PBEsol, with HSE06's band energies gives antifluorite disodium sulfide (carriers: holes) a mobility of holes along the most favourable axis, computed using full matrix elements of 2 cm² V⁻¹ s⁻¹, a product of the hole mobility and the 3/2 power of the relative DOS effective mass of 34 cm² V⁻¹ s⁻¹, a hole momentum relaxation time of 4 fs, a fraction of hole resistivity due to acoustic-phonon scattering of 10 % and a hole density-of-states effective mass (HSE06 bands) of 6.63 m_0.
PBEsol, with HSE06's band energies predicts that zinc-blende BeSe (space group F-43m) (carriers: holes) has a mobility of holes along the most favourable axis, computed using full matrix elements of 260 cm² V⁻¹ s⁻¹, a product of the hole mobility and the 3/2 power of the relative DOS effective mass of 220 cm² V⁻¹ s⁻¹, a hole momentum relaxation time of 84 fs, a fraction of hole resistivity due to acoustic-phonon scattering of 25 % and a hole density-of-states effective mass (HSE06 bands) of 0.90 m_0.
PBEsol, with HSE06's band energies predicts that cubic Ba-Au-Bi compound Ba2AuBi (space group Fm-3m) (carriers: holes) has a mobility of holes along the most favourable axis, computed using full matrix elements of 330 cm² V⁻¹ s⁻¹, a density-of-states-mass-weighted hole mobility of 250 cm² V⁻¹ s⁻¹, a hole momentum relaxation time of 38 fs, an absolute value of the Seebeck coefficient S at p = 10¹⁸ cm⁻³ (p-type, same model) of 440 uV/K, a fraction of hole resistivity due to acoustic-phonon scattering of 5 % and a hole density-of-states effective mass (HSE06 bands) of 0.83 m_0.
PBEsol, with HSE06's band energies predicts that orthorhombic beryllia (space group Pbam) (carriers: holes) has a mobility of holes along the most favourable axis, computed using full matrix elements of 250 cm² V⁻¹ s⁻¹, a product of the hole mobility and the 3/2 power of the relative DOS effective mass of 280 cm² V⁻¹ s⁻¹, a hole momentum relaxation time of 91 fs, a ρ_acoustic/ρ_total for holes, to the nearest 5% of 10 % and a hole density-of-states effective mass (HSE06 bands) of 1.79 m_0.
PBEsol, with HSE06's band energies predicts that trigonal lithium cobalt sulfide LiCoS2 (space group P-3m1) (carriers: holes) has a mobility of holes along the most favourable axis, computed using full matrix elements of 330 cm² V⁻¹ s⁻¹, an in-plane hole mobility (ab plane of a tetragonal, trigonal or hexagonal crystal) of 330 cm² V⁻¹ s⁻¹, a hole mobility parallel to the c axis of a uniaxial crystal of 170 cm² V⁻¹ s⁻¹, a product of the hole mobility and the 3/2 power of the relative DOS effective mass of 1000 cm² V⁻¹ s⁻¹, a hole momentum relaxation time of 57 fs and an absolute value of the Seebeck coefficient S at p = 10¹⁸ cm⁻³ (p-type, same model) of 520 uV/K.
PBEsol, with HSE06's band energies gives hexagonal Ga2SeS (space group P63mc) (carriers: holes) a mobility of holes along the most favourable axis, computed using full matrix elements of 180 cm² V⁻¹ s⁻¹, an in-plane hole mobility (basal plane) of 33 cm² V⁻¹ s⁻¹, a hole mobility parallel to the c axis of a uniaxial crystal of 180 cm² V⁻¹ s⁻¹, a product of the hole mobility and the 3/2 power of the relative DOS effective mass of 61 cm² V⁻¹ s⁻¹, a hole momentum relaxation time of 22 fs and an absolute value of the Seebeck coefficient S at p = 10¹⁸ cm⁻³ (p-type, same model) of 420 uV/K.
PBEsol, with HSE06's band energies gives trigonal WB2Se3S (space group P3m1) (carriers: holes) a mobility of holes along the most favourable axis, computed using full matrix elements of 1200 cm² V⁻¹ s⁻¹, an in-plane hole mobility (basal plane) of 1200 cm² V⁻¹ s⁻¹, a hole mobility parallel to the c axis of a uniaxial crystal of 31 cm² V⁻¹ s⁻¹, a product of the hole mobility and the 3/2 power of the relative DOS effective mass of 750 cm² V⁻¹ s⁻¹, a hole momentum relaxation time of 280 fs and an absolute value of the Seebeck coefficient S at p = 10¹⁸ cm⁻³ (p-type, same model) of 420 uV/K.
PBEsol, with HSE06's band energies predicts that hexagonal YHSe (space group P63/mmc) (carriers: holes) has a mobility of holes along the most favourable axis, computed using full matrix elements of 290 cm² V⁻¹ s⁻¹, an in-plane hole mobility (ab plane of a tetragonal, trigonal or hexagonal crystal) of 290 cm² V⁻¹ s⁻¹, a hole mobility parallel to the c axis of a uniaxial crystal of 69 cm² V⁻¹ s⁻¹, a product of the hole mobility and the 3/2 power of the relative DOS effective mass of 53 cm² V⁻¹ s⁻¹, a hole momentum relaxation time of 34 fs and an absolute value of the Seebeck coefficient S at p = 10¹⁸ cm⁻³ (p-type, same model) of 350 uV/K.
PBEsol, with HSE06's band energies predicts that cubic Ra-Ag-Bi compound Ra2AgBi (space group Fm-3m) (carriers: holes) has a mobility of holes along the most favourable axis, computed using full matrix elements of 190 cm² V⁻¹ s⁻¹, a product of the hole mobility and the 3/2 power of the relative DOS effective mass of 310 cm² V⁻¹ s⁻¹, a hole momentum relaxation time of 30 fs, an absolute value of the Seebeck coefficient S at p = 10¹⁸ cm⁻³ (p-type, same model) of 490 uV/K, a ρ_acoustic/ρ_total for holes, to the nearest 5% of 5 % and a hole density-of-states effective mass (HSE06 bands) of 1.38 m_0.
PBEsol, with HSE06's band energies gives tetragonal potassium mercury oxide K2HgO2 (space group I4/mmm) (carriers: holes) a mobility of holes along the most favourable axis, computed using full matrix elements of 2 cm² V⁻¹ s⁻¹, an in-plane hole mobility (ab plane of a tetragonal, trigonal or hexagonal crystal) of 2 cm² V⁻¹ s⁻¹, a hole mobility parallel to the c axis of a uniaxial crystal of 0 cm² V⁻¹ s⁻¹, a product of the hole mobility and the 3/2 power of the relative DOS effective mass of 15 cm² V⁻¹ s⁻¹, a hole momentum relaxation time of 4 fs and an absolute value of the Seebeck coefficient S at p = 10¹⁸ cm⁻³ (p-type, same model) of 650 uV/K.
PBEsol, with HSE06's band energies predicts that tetragonal BeICl (space group P42/nmc) (carriers: holes) has a mobility of holes along the most favourable axis, computed using full matrix elements of 19 cm² V⁻¹ s⁻¹, an in-plane hole mobility (ab plane of a tetragonal, trigonal or hexagonal crystal) of 19 cm² V⁻¹ s⁻¹, a hole mobility parallel to the c axis of a uniaxial crystal of 0 cm² V⁻¹ s⁻¹, a product of the hole mobility and the 3/2 power of the relative DOS effective mass of 94 cm² V⁻¹ s⁻¹, a hole momentum relaxation time of 8 fs and an absolute value of the Seebeck coefficient S at p = 10¹⁸ cm⁻³ (p-type, same model) of 590 uV/K.
PBEsol, with HSE06's band energies gives hexagonal LaHSe (space group P-6m2) (carriers: holes) a mobility of holes along the most favourable axis, computed using full matrix elements of 150 cm² V⁻¹ s⁻¹, an in-plane hole mobility (ab plane of a tetragonal, trigonal or hexagonal crystal) of 150 cm² V⁻¹ s⁻¹, a hole mobility parallel to the c axis of a uniaxial crystal of 42 cm² V⁻¹ s⁻¹, a product of the hole mobility and the 3/2 power of the relative DOS effective mass of 45 cm² V⁻¹ s⁻¹, a hole momentum relaxation time of 27 fs and an absolute value of the Seebeck coefficient S at p = 10¹⁸ cm⁻³ (p-type, same model) of 390 uV/K.